Computed values

At the DFT-PBEsol level, neutral Va(Pt) (11-fold site) in Pt5CrP [P4/mmm] (28-atom cell) shows a density of states within about 0.4 eV of the Fermi level of 0.733 states/eV per atom, a spin polarisation near the Fermi level of 67.20 %, a net spin moment of the cell of 12.8 μB and a largest spin moment on one atom of 3.032 μB.

According to DFT-HSE06, neutral Va(O) (next to 3 Ga and 1 Mg) in Ga4ZnMgO8 [R3m] (28-atom cell) has a mean outward shift of the defect site's first shell of neighbours of -0.008 Å and a largest shift of a host atom of 0.243 Å.

According to DFT-r2SCAN, Ag substituting for Ni (site 1 of 2) in Pd5Ni3 [P4/mmm] (16.7% Ag) has a density of states within about 0.4 eV of the Fermi level of 0.987 states/eV per atom, a spin polarisation near the Fermi level of -63.56 %, a net spin moment of the cell of 7.594 μB and a largest spin moment on one atom of 1.047 μB.

At the DFT-PBEsol level, AlZn2Mg2(100) surface [P4/mbm] (16.5 Å film) shows a work function of 3.8 eV.

At the PET-OMat-S (machine-learned potential) level, Sc(Ca) in Pt9YCa2 [C2/m] (1 in 6) shows a substitution energy of 0.0 eV.

At the HSE06+D3(BJ) level, Ga6In2AsSe7 [P1] (middle pair) shows a calculated widest gap near the Fermi level of 0.647 eV, a net spin moment of the cell of 0.000 μB and a largest spin moment on one atom of 0.000 μB.

At the HISS level, Sc5CNCl7 [P-1] (far pair) (remark: doubtful: it includes the strain energy of another functional's geometry) shows an interaction energy of the pair (negative for attraction) of -1.076 eV.

At the DFT-r2SCAN level, β-Y2NCl3 [C2/m] shows a hole mass (harmonic mean over directions) of 2.562 m_e.